Calculated properties

| Crystal | Space group | Method | Remark | Formation energy referenced to the F-43m phases of BeSe and BeS [meV per atom] |
|---|---|---|---|---|
| Be2SeS | P-4m2, no. 115 | PBEsol | doubtful: it includes the strain energy of another functional's geometry | 14.62 |